With r²SCAN with the gap of HSE06, with independent particles, we obtain for Bi2CoFeO6 (R3) an extinction coefficient κ of the film at a wavelength of 248 nm of 1.05 and a film n at 248 nm of 2.84.
Calculations on FeCo5Ga4 (P4/mmm) with DFT (r2SCAN) yield a shear elastic modulus of 96 GPa and a tensile modulus of 247 GPa.
With r²SCAN, for the best-conducting or the mean polarisation, we obtain for Sc2AsSe (I4_1/amd) a ħω_p of the lowest plasmon (most conductive polarisation or polarisation average) of 1.39 eV.
Calculations on Sr6Nb7O21 (R-3) with DFT (r2SCAN) yield a net magnetization of 0.0 Bohr magnetons per atom.